Computed values

When TiMo2NiP4 (#164) is calculated with r2SCAN, the mean Bader charge (Ti) is 1.43 e, the mean Bader charge (Mo) is 0.89 e, the mean Bader charge (Ni) is 0.21 e and the mean Bader charge (P) is -0.85 e.
When Sr2NiCuSb2 (P-6m2) is calculated with r2SCAN+rVV10, the shear modulus is 33.5 GPa, the Young's modulus is 84.8 GPa, the Poisson ratio is 0.26, the density is 5.91 g/cm³, the hydrostatic bulk modulus is 57.4 GPa and the universal anisotropy index is 0.18.